Ga3Y5 (#12), neutral vacant Y site (Va_Y) (site 3 of 4), periodic cell with 32 atoms | BEEF-vdW | density of electronic states g(E) within roughly 0.4 eV on either side of the Fermi level: 1.041 states/eV per atom
Cu2Al3Mo (#44) | HISS | density of electronic states g(E) within roughly 0.4 eV on either side of the Fermi level: 0.222 states/eV per atom
Hg3CdMgTe5 (#44), (010) surface plane, 9.2 Å thick layer | AM05 (remark: doubtful: it includes the strain energy of another functional's geometry) | surface energy γ: 0.2 J m-2
Ba3SiS3O2 (Cmm2) | TASK (remark: doubtful) | electron effective mass m*: 0.90 m₀
MoCs2OCl5 (#107) | MACE-MPA-0 (machine-learned potential) | V/N: 31 Å^3/atom
Ti2SiN (#194), Sn substitutional on Si (Sn_Si), 1 out of 8 | PBEsol | density of electronic states g(E) within roughly 0.4 eV on either side of the Fermi level: 0.462 states/eV per atom
Cu3CaO4 (#65), S substitutional on O (S_O), 25% S-doped | r²SCAN+rVV10 (remark: doubtful: the moment doesn't fit the electron count, so bands are partly filled on this k-mesh) | total magnetization of the cell: 0.866 μ_B | max. atomic spin moment m_s: 0.442 μ_B
Fe3CoSi4 (R3) | HSE06 | density of electronic states g(E) within roughly 0.4 eV on either side of the Fermi level: 0.197 states/eV per atom | DOS spin polarization near E_F: 29.09 % | max. atomic spin moment m_s: 1.796 μ_B
W3Ti (#166), (0001) surface plane, 5.5 Å thick layer | WC | density of electronic states g(E) within roughly 0.2 eV on either side of the Fermi level: 1.155 states/eV per atom
Be2Hf (P6/mmm), (11-20) surface, 7.5 Å film | LDA | work function φ: 4.4 eV
Pt4VSSe9 (#156), neutral vacant Pt site (Va_Pt) (site 2 of 4), supercell size: 45 atoms, reference: pure elements | r²SCAN+D3(BJ) | E_f: 3.6 eV
Zn2Ca3Sr2 (#2), neutral vacant Ca site (Va_Ca) (4-fold site), supercell size: 35 atoms, reference: pure elements | rev-vdW-DF2 (remark: doubtful: it includes the strain energy of another functional's geometry) | E_f: 1.2 eV
NiCuO2 (#12), (100) surface plane, 7.2 Å thick layer | r²SCAN+rVV10 (remark: doubtful) | EA: 4.5 eV
Co2Y2Mg3 (#65), (100) surface plane, 5.6 Å thick layer | HISS | calculated band gap E_g: 0.0 eV
Ga2NP (Cm), neutral Li interstitial, 24-atom cell | r2SCAN | maximum host-atom displacement: 0.153 Å
La2Zn2Al3 (Cmcm) | SevenNet-0 (machine-learned potential) | B_0: 59 GPa
WAl5 (P-1) | r2SCAN | unit cell dimension a: 4.898 Å | b: 4.898 Å | unit-cell edge length c: 9.181 Å
ordered BaMg1.5Zn0.5 (#166), neutral H interstitial defect (H_i), periodic cell with 24 atoms | r2SCAN | density of electronic states g(E) within roughly 0.4 eV on either side of the Fermi level: 0.804 states/eV per atom
CaTl2O4 (Cmcm), In substituting for Tl, 1 in 12 | r2SCAN | unit cell dimension a: 3.322 Å | b: 11.03 Å | unit-cell edge length c: 10.52 Å | ⟨d⟩ from the doped site to its 6 NNs: 2.218 Å | lattice volume change on a per-atom basis: -0.666 %
NiScMg (#123), (110) surface plane, 6.7 Å thick layer | PBEsol | density of electronic states g(E) within roughly 0.2 eV on either side of the Fermi level: 0.700 states/eV per atom
RhNdSi3 (#107), (100) surface plane, 4.2 Å thick layer | mBEEF | work function φ: 4.1 eV
2H-niobium disulfide, C substitutional on S (C_S), 1 out of 16 | HSE06 (remark: doubtful: it includes the strain energy of another functional's geometry) | ΔE_sub: 2.5 eV
ZrCaSi2O7 (#5), Al substitutional on Si (Al_Si), 1 out of 6 | PBEsol | ΔE_sub: 2.7 eV
Zn13Ni (#12), (110) surface plane, 12.0 Å thick layer | PBEsol | density of electronic states g(E) within roughly 0.2 eV on either side of the Fermi level: 0.274 states/eV per atom